Calculated properties

| Formula | Symmetry | Method | Sensing figure of a clamped film [GV/m] |
|---|---|---|---|
| MnSiN2 | Pna21, No. 33 | derived from Berry phases under strain for piezoelectricity (r2SCAN, with HSE06's ε∞) | 8.3 |